Calculated properties

Crystal & Space group & Case & Method & Frequency of the lowest Γ-point optical mode (negative values denote imaginary frequencies) [cm-1] \\
\hline
KScTe2 & No. 194 & - & HSE & 30.27 \\
SiGe7P16 & No. 148 & - & PET-OMat-S (machine-learned potential) & 90.30 \\
Y3ZrO & Pm-3m & - & SevenNet-l3i5 (machine-learned potential) & 110.8 \\
Be4FeSn & No. 216 & - & GGA-PBEsol & 198.8 \\
CoAg3 & No. 221 & - & HSE & 108.7 \\
B2NSb & - & two-dimensional crystal, +0.75% in-plane biaxial strain & r²SCAN & 130.0 \\
NbV8Mo & C2/m & - & GGA-PBEsol & 124.9 \\
CsHgZn3As3 & Pmm2 & - & PET-MAD-S 1.6 (machine-learned potential) & -54.60 \\